Computed values

TaNbMo [P3m1] by DFT-r2SCAN (remark: doubtful) => avg. Fermi velocity vF 5.042 10⁵ m/s
zinc-blende ZnSe [F-43m] by DFT-HSE06 => theoretical band-gap energy 2.50 eV; vs observed: band gap 2.82 eV (zincblende, direct)